Computed values

Au1 Tl2 in I4/mcm
functional: r2SCAN
Bader volume averaged over Au sites: 23.3 Å^3
Bader volume averaged over Tl sites: 26.7 Å^3